Simulation summary

substitutional Pd at a site 2.2 Å below the Ir(111) surface
functional: rev-vdW-DF2
perpendicular height of palladium measured from the outermost atoms of the clean surface: -2.19 angstrom
deviation of the palladium atom from the regular lattice position: 0.01 angstrom
shortest d(Pd–Ir): 2.73 angstrom
partial charge on Pd from Bader analysis: 0.05 e
largest atomic displacement in the host lattice: 0.05 angstrom

RuAl(100) slab with one Pd atom substituted at the Ru site 4.3 Å below its Al-terminated surface
functional: rev-vdW-DF2
perpendicular height of palladium measured from the outermost atoms of the clean surface: -4.29 angstrom
deviation of the palladium atom from the regular lattice position: 0.01 angstrom
shortest d(Pd–Al): 2.64 angstrom
shortest d(Pd–Ru): 2.97 angstrom
partial charge on Pd from Bader analysis: -1.50 e
largest atomic displacement in the host lattice: 0.06 angstrom

substitutional Pd at a top-layer Si site of the Si-terminated tetragonal MoSi$_{2}$(112) surface
functional: rev-vdW-DF2
remark: metastable, as the impurity lies lower away from the site
perpendicular height of palladium measured from the outermost atoms of the clean surface: 0.33 angstrom
deviation of the palladium atom from the regular lattice position: 0.38 angstrom
shortest d(Pd–Si): 2.50 angstrom
shortest d(Pd–Mo): 2.73 angstrom
partial charge on Pd from Bader analysis: -0.39 e
largest atomic displacement in the host lattice: 0.20 angstrom